Computed values

La3GeTe2 (P-3m1) by WC => cell volume per atom 32 Å3/atom
Pt-Cu compound Pt3Cu2 (R-3m, no. 166) by PET-OMat-S (machine-learned potential) => softest optical mode frequency at q = 0 (negative if unstable) 41.70 1/cm